1. film of F-43m ZnTe (110) on Fm-3m PbS (110), coincidence cell 3: r2SCAN+rVV10 with HSE06 band edges valence offset (film less substrate) -0.0210 eV, conduction offset (film less substrate) 1.57 eV
2. Pnma Sb2Se3(100) on Pnma YCuS2(100): r2SCAN+rVV10 with HSE06 band edges valence offset (film less substrate) 0.321 eV, conduction offset (film less substrate) -0.990 eV